Calculated properties

Within WC, tetragonal ordered ZnSe0.5Te0.5 (I-42d, tetragonal) is found to have a hole effective mass (harmonic mean over directions) of 0.204 m_e.

the orthorhombic CuPt(110) surface (Pmc21, orthorhombic) (4.5 Å film) was studied in DFT-HSE06, where its WF equals 5.32 eV.

KB2PO6 (P-1) was studied in vdW-DF-cx, where its theoretical band gap Eg equals 5.08 eV.

orthorhombic N2TaZr3 (Cmcm, orthorhombic) was studied in HISS, where its D(E) averaged from about 0.4 eV below to about 0.4 eV above EF equals 0.326 states/eV per atom.

Within r2SCAN+rVV10, the tetragonal Co4PdSc5(110) surface (P4/mmm, tetragonal) (8.7 Å film) is found to have a surface energy γ of 2.02 J/m2.

Within DFT-r2SCAN, a neutral gallium vacancy (V(Ga)) (next to 2 Ga, 2 Hf and 5 Zr) in monoclinic ordered Hf0.5Zr0.5Ga (C2, monoclinic) (32-atom cell) is found to have a mean radial shift ⟨Δr⟩ of the defect's first neighbours (negative if inward) of -0.026 Å and a maximum atomic displacement in the host lattice of 0.064 Å.

trigonal GeSeSn2Te2 (P3m1, trigonal) was studied in DFT-r2SCAN, where its lattice constant a equals 4.298 Å and its length of lattice vector c equals 22.28 Å.

Within DFT (LDA), orthorhombic SbSeZr (Immm, orthorhombic) (remark: doubtful: it includes the strain energy of another functional's geometry) is found to have a ΔEf of -1.00 eV per atom.

cubic Ba3Bi4O12 (Im-3, cubic) was studied in DFT-PBEsol, where its lattice constant a equals 8.541 Å.

The (100) surface of Cs2ReFBr5 (I4mm) (3.7 Å film) was studied in DFT-HSE06 (remark: not the ground state), where its ionization potential equals 6.36 eV.

Within r2SCAN+rVV10, the L21 AlMnRh2(110) surface (8.4 Å film) is found to have a D(E) averaged from about 0.2 eV below to about 0.2 eV above EF of 0.591 states/eV per atom, a spin polarisation near the Fermi level of 27.61 % and a largest local spin magnetic moment μ_spin of 4.196 μ_B.

Within DFT-r2SCAN, the (010) surface of ZrMoSi (Pnma) (7.0 Å film) is found to have a WF of 3.86 eV.

Within DFT-PBEsol, monoclinic Co3CuNi4 (P2/m, monoclinic) is found to have a mean atomic volume of 10.5 Å³ per atom.

Within optB88-vdW, a ruthenium-on-molybdenum substitution (Ru(Mo)) in tetragonal BaMoO4 (1 in 8) is found to have a total spin magnetic moment of the cell of 2.003 μ_B and a largest local spin magnetic moment μ_spin of 1.034 μ_B.

Within DFT-PBEsol, monoclinic CuGe4La2Ni (C2, monoclinic) is found to have a D(E) averaged from about 0.4 eV below to about 0.4 eV above EF of 0.356 states/eV per atom.

A neutral titanium vacancy (V(Ti)) in rhombohedral C5Ta2Ti2W (R-3m, rhombohedral) (40-atom cell, from the pure elements) was studied in r2SCAN+SOC, where its defect formation energy equals 5.77 eV.